Calculated properties

Compound & Space group & Theory & Electrons per atom (filled shells, F 2p) & Band centre from the Fermi level (filled shells, F 2p) [eV] \\
\hline
VTeF2 & P2/c & r²SCAN+U+rVV10 & 5.6 & -6.66 \\